Calculations on RuTl7P8O16F16 in No. 12 with r2SCAN+rVV10 yield a volume per atom of 15.8 Å³ per atom.